formula; space group; functional; ρ_calc [g cm⁻³]; crystal binding energy relative to isolated atoms [eV per atom]; D(EF) [per eV per atom]
intermetallic Co2Zn; No. 227; PBE; 8.12; 3.57; 1.06